Computed values

rev-vdW-DF2 gives CHCHCHCHCCH on Cu(111) a shortest bond from adsorbate C to surface Cu of 1.99 Å and a longest C-C bond length within the adsorbate of 1.44 Å.